Calculated properties

the aqueous oxidation of the Si-H bond of Si(OSiH3)2(SiH3)-H (a cluster model of silicon's native oxide) by ClO⁻ (3 further explicit waters, etchant at 1 mol/L, multistep oxidation) was studied in ωB97M-V/C-PCM//B3LYP-D4 (remark: this method missed its lab check; only the oxidant's O transfer was searched, and its Cl transfer may be much faster), where its largest free energy barrier at 25 °C measured from the reactants or any preceding minimum equals 65.5 kJ mol⁻¹ and its log10 of the per-bond transition state theory rate in s⁻¹ at 25 °C in 1 M etchant equals 1.3.
gaseous Co(CO)2(NO)(thf) (name: dicarbonyl(nitrosyl)(tetrahydrofuran)cobalt) was studied in G0W0@ωB97X-D3(BJ)//ωB97X-D3(BJ) (remark: not checked against measurements; spin-contaminated), where its BE of occupied level 13 (levels counted from the highest, degeneracies grouped) equals 13.5 eV, its BE of occupied level 14 (levels counted from the highest, degeneracies grouped) equals 13.9 eV, its BE of occupied level 15 (levels counted from the highest, degeneracies grouped) equals 14.5 eV, its BE of occupied level 16 (levels counted from the highest, degeneracies grouped) equals 14.8 eV, its BE of occupied level 17 (levels counted from the highest, degeneracies grouped) equals 14.8 eV and its BE of occupied level 18 (levels counted from the highest, degeneracies grouped) equals 15.2 eV.
an O vacancy in amorphous Ga-Zn oxide (Ga:Zn = 1:1) (mean over sites) was studied in HSE06 (relaxed in HSE06) (remark: a learned potential made the glass; not checked against measurements; the RPA puts such levels lower in energy), where its (0/+2) thermodynamic transition level below the conduction band edge equals 0.38 eV and its E_C − ε(+2/0) after any downhill hop in each charge state equals 0.19 eV.
Within rev-vdW-DF2, the band of the antisymmetric C-H stretch of CH3 bonded to N (the 2nd highest in wavenumber of 3 such; 4 modes per cell) at the reacting site after the step N-H* + Hf(NMe2)4 → N-Hf(NMe2)3* + HNMe2 on amorphous Si3N4 with 4.3 NH2 and 4.3 NH per nm² (1.2 nm² cell) (remark: not checked against measurements; one small patch, and a learned potential made the glass; the product may have lower forms) is found to have an absolute IR intensity A per cell (E-field perpendicular to the surface) of 3.0 km/mol.
the dissociation of [Hg(C2H8N2)(H2O)4]²⁺ into [Hg(C2H8N2)(OH)]⁺, H⁺ and 3 H2O in water (ligand, in any protonation state: ethylenediamine) was studied in PBE0-D3(BJ)/SMD//B3LYP-D4 with 12 explicit outer waters (remark: the same calculation in ωB97M-V/SMD missed its lab check; the method's mean absolute error on like measurements is 2.2 log units), where its dissociation constant (pKa, 25 °C) equals 1.1.
Within r2SCAN on HSE06 geometries, Cl on O's site next to Ta on Zr's site in monoclinic ZrO2 (P21/c) (charge -1, spin 1/2, on the O site with 3 Zr at a mean 2.09 Å, about C1 symmetry, nucleus: O with 3 Zr at 2.04 to 2.15 Å, 3.44 Å from the atom with the most spin) (remark: this charge is never the stable one; in a test radical the isotropic part was over 25% off the all-electron value) is found to have a ¹⁷O A_iso of -5.55 MHz and a uniaxial hyperfine constant b of the oxygen-17 nucleus (A∥ = a + 2b) of -2.04 MHz.
The complex formed by N on the O site and an O vacancy in rutile germania (charge +1, nearly C2v symmetry, local vibrational mode: the only one) was studied in PBEsol at r2SCAN's lattice (remark: its lab check passed, but had no case like this), where its wave number within the harmonic approximation equals 922 cm⁻¹.
Within optB88-vdW//rev-vdW-DF2, CNH* dissociation into NH* and C* on Si-terminated HfSi(210), cell axes b < c < a (remark: the same calculation in rev-vdW-DF2 missed its lab check; the surface itself rearranges; a much lower path may exist) is found to have a forward barrier E_a,fwd, referenced to the adsorbed reactant of 1.19 eV.
Within HSE06 hybrid DFT, interstitial H near the interface of SiO2 on Si(001) (model 2) (3.9 Å into the amorphous SiO2 from interface 1, bonded to 1 H at charge +1, bonded to 1 H at charge -1) (remark: one site in one model; its rebonding leaves an atom further out short of a bond; the defect moves or rebonds away from this site; this method missed its lab check) is found to have a vertical trap level E_T − E_V(Si) for charge 0 → +1 of 0.04 eV, a relaxation energy after the vertical transition from charge 0 to +1 of 0.19 eV and a mass-weighted displacement ΔQ between charge states +1 and 0 of 2.1 amu^½ Å.
the reaction C2* → 2 C* on Al/Co-terminated CoAl(110) precovered with 14.3 Al per nm² (0.91 nm² cell) was studied in harmonic transition-state theory on r2SCAN+rVV10//rev-vdW-DF2 (remark: the same calculation in rev-vdW-DF2 missed its lab check on clean surfaces' barriers; an adsorbed state may be short-lived; the barrier may be too high, as the path starts above the reactants' lowest state; the surface itself rearranges; the slab's lower magnetic state isn't used), where its log10 of the rate constant of the forward reaction in s⁻¹ at 200 °C equals 0.1, its log10 of the rate constant of the forward reaction in s⁻¹ at 300 °C equals 2.4 and its log10 of the rate constant of the forward reaction in s⁻¹ at 400 °C equals 3.9.
Within HSE06 hybrid DFT, the complex formed by Mg on the In site and Zn on the In site in c-indium(III) oxide (in its lowest form at each charge) (remark: the pair may not be bound; not checked against measurements) is found to have a relaxation volume in charge state -2 with the Fermi level at the valence band maximum of -5.7 Å³, a relaxation volume at charge -2, Fermi level at the bottom of the conduction band of -17.6 Å³, a biaxial strain coefficient of the defect formation energy ((001) plane, tensile positive), lowest value over all orientations, charge state -2, Fermi energy at the valence-band edge of 60 meV/%, a largest (most positive) strain derivative of the formation energy among defect orientations, (001) biaxial tension, charge state -2, Fermi level at the valence band maximum of 65 meV/%, a strain sensitivity of the defect formation energy under [110] uniaxial tensile stress, signed minimum over orientations (q = -2, Fermi level at VBM) of 16 meV/% and a strain coefficient of the formation energy (tension positive) for uniaxial loading along [110] with free lateral relaxation, most positive over orientations, charge -2, Fermi level at E_V of 27 meV/%.
the gas-phase reaction RhCp(CO)(OH2) → RhCp(OH2) + CO was studied in a collision-limit estimate on PBE0-D3(BJ) (remark: not checked against measurements), where its log10 of the upper limit to the high-pressure-limit rate constant (s⁻¹) at 300 °C equals -0.5.
Within r2SCAN ΔSCF on r2SCAN+rVV10 geometries, a surface Mo atom (bonded to 10 Mo, and to 2 Cl of the adsorbate; 0.1 Å above the adsorbate-free surface's top heavy atom) beside reacted WCl6 (split into Cl2W (on Mo) and 4 × Cl (on Mo)) on pristine Mo(110) (coverage 0.89 per nm²) (remark: its lab check passed, but had no case like this; other products may be lower) is found to have a Mo 3d5/2 BE (vs. E_F, one-point calibration to experiment) of 227.85 eV, a binding energy offset of the molybdenum 3d5/2 photoemission peak from the substrate's own peak of -0.04 eV, an initial-state part of BE(Mo 3d5/2) − BE(substrate Mo 3d5/2) of 0.15 eV and a core-hole screening contribution to the Mo 3d5/2 BE shift relative to the substrate signal of -0.19 eV.
Within ωB97X-D3(BJ), the homogeneous gas-phase protolytic reaction between B(CH3)(NH2)2 and NH3 producing B(NH2)3 and CH4 is found to have an entropy change of the reaction at 298 K and 1 bar of 3.2 J/(mol K) and a ΔZPE_rxn of -4.2 kJ mol⁻¹.
Within harmonic transition-state theory on optB88-vdW//rev-vdW-DF2, the MoH2* + H* → MoH* + H2* step on the (110) facet of tetragonal-phase MoSi2 with Mo/Si termination (remark: the same calculation in rev-vdW-DF2 missed its lab check on barriers; the saddle has no imaginary mode on a rigid slab) is found to have a base-10 logarithm of the per-site forward rate constant in s⁻¹ at 200 °C and unit coverages of 5.1, a base-10 logarithm of the per-site forward rate constant in s⁻¹ at 300 °C and unit coverages of 6.3, a base-10 logarithm of the per-site forward rate constant in s⁻¹ at 400 °C and unit coverages of 7.2 and a lg(k_rev/s⁻¹) at 300 °C, site-normalised, unit coverages of 12.5.
the reaction IrF* → Ir* + F* on Ir(111) precovered with 23.3 B per nm² (1.03 nm² cell) was studied in rev-vdW-DF2 (remark: this method puts whole depositions too far uphill; the surface itself rearranges; the search may have missed a lower arrangement of the layer), where its reaction energy E_rxn, non-interacting separate adsorbates equals -1.04 eV.